{"formula": "arsenic(III) selenide", "sg": "R-3m", "case": "(0001) in-plane biaxial strain of +3.6%", "xc": "r²SCAN+D3(BJ)", "energy relative to the unstrained cell [meV/atom]": 21.78, "mean in-plane stress, positive in tension [GPa]": 4.056}